formula; symmetry; system; experiment; functional; calculated direct band gap [eV]
Ge; -; P = 1.5 GPa; -; r²SCAN+rVV10; 0.597
InAlO₃; No. 161; lattice fixed to that of GaAlO₃; -; HSE06@PBE; 4.600
MgZrTiO₅; No. 38; [100]–[010] shear strain: +3%; -; LDA; 3.094
TiO₂; No. 29; P = 10 GPa; TiO2 (anatase, I41/amd) at ambient pressure: smallest direct gap 3.5 eV; PBEsol; 2.216
6H-GeC; No. 186; initial structure: P63mc, variant 1; -; optB88-vdW; 2.902
NaMgAs; P4/nmm; +1.5% uniaxial strain along [001], other dimensions held; -; HSE06@PBE; 1.554
HfSiC2; P63mc; -; -; PBEsol; 0.998
GeSb₂Se₂Te₂; -; 2D sheet, uniaxial Δa/a_0 = +0.75%, with a the shortest lattice vector; -; rVV10; 0.456